First-principles data

Within DFT-LDA, SnS2 in I-42d (remark: doubtful: it includes the strain energy of another functional's geometry) is found to have an energy difference ΔE with respect to the P63mc phase of 137.0 meV/atom.
Within non-SCC DFTB (tight binding), SiC in P3m1 is found to have an energy difference ΔE with respect to the P63mc phase of 1.12 meV/atom.